DFT results

With r2SCAN+rVV10, we obtain for 4H-SiC(0001), with one H on each top Si atom, after adsorbing 3.1 HCl per nm² (0.98 nm² cell) (remark: a rebuilt layer, which a real surface needn't reach; from a provisional projection; on the hexagonally stacked one of this polytype's two terraces) an ICOHP before modification, averaged over the intact back bonds between Si and lifted surface C bound to 1 added H of -7.02 eV and a mean ICOHP per surviving C–Si back bond on the modified surface (lifted surface C bonded to 1 of the added H atoms) of -6.82 eV.

Calculations on a Hf atom (bonded to 6 O at 2.03 to 2.38 Å and 1 Cl at 2.64 Å; bonded to the added Cl; 3.5 Å into the amorphous HfO2 from the electrode's outer plane) at interstitial Cl (2.3 Å into the amorphous HfO2 from the electrode's outer plane) in a stack of metal-insulator-metal stack (amorphous HfO2, TiN(001) electrodes, O excess of 5.2 atoms/nm²) with PBEsol ΔSCF on r2SCAN geometries (remark: atoms' shifts narrowly missed their lab check; one small model of the interface; the stack has a lower, rebuilt form; includes a wider rearrangement of the stack; the oxide's binding energies are probably too high) yield a Hf 4f binding energy relative to gas-phase HfF4 (solid referenced to the Fermi level, gas to the vacuum level) of -8.58 eV.